Task: estimate the r2SCAN+D3(BJ) result for AgIn₅ (I4/mcm).
Answer: E_form 0.0 eV atom⁻¹

Task: estimate the PBEsol result for Ni₄Cd₃Al (I4/mmm).
Answer: E_form -0.1 eV atom⁻¹

Task: estimate the PBEsol result for BaNiSn₃ (I4mm).
Answer: E_form -0.6 eV atom⁻¹

Q: What does HSE06 give for Na3LuCl6 (R3)?
A: The E_form is -2.2 eV atom⁻¹.

Q: What does optB88-vdW give for HfTaSe₃Te (Pm) (remark: doubtful: it includes the strain energy of another functional's geometry)?
A: The E_form is -0.9 eV atom⁻¹.

Task: estimate the optB88-vdW result for SnSSe (C2/m) (remark: doubtful: it includes the strain energy of another functional's geometry).
Answer: E_form -0.5 eV atom⁻¹

Task: estimate the r2SCAN+D3(BJ) result for HfTiTe4 (P2/m).
Answer: E_form -0.9 eV atom⁻¹

Q: What does HSE06 give for Ba₅AuZn₄ (P4/mmm)?
A: The E_form is -0.2 eV atom⁻¹.

Q: What does PBEsol give for ordered Ca₂Zn₀.₅Cd₀.₅ (P4/nmm)?
A: The E_form is -0.2 eV atom⁻¹.

Q: What does BEEF-vdW give for MnFe3PdPt5 (Pmm2) (remark: not the ground state)?
A: The E_form is -0.2 eV atom⁻¹.

Task: estimate the rev-vdW-DF2 result for LaFBr₂ (R3m).
Answer: E_form -3.0 eV atom⁻¹

Q: What does SOGGA give for Sr₃Cd₂P₄ (C2/m)?
A: The E_form is -0.8 eV atom⁻¹.